Within hybrid DFT (HSE06), a Si3≡C• dangling bond near the SiO2/4H-SiC polar-face interfaces, model 3 (0.8 Å into the 4H-SiC from interface 2, the C face, (000-1), of 4H-SiC against SiO2, total charge +1, reaction: C-H + H on an anion → bare C + H2) (remark: one path at one site in one model; an end point may not be fully relaxed; this method missed its lab check) is found to have a ΔEIS vs. neutral dangling bond, gas-phase H2 and a hole at the 4H-SiC valence band maximum of -1.98 eV, an ETS relative to neutral dangling bond + H2(g) + hole at 4H-SiC VBM of 0.53 eV and an energy of the final state relative to the neutral dangling bond, gas-phase H2 and a hole at the 4H-SiC valence-band edge of 0.32 eV.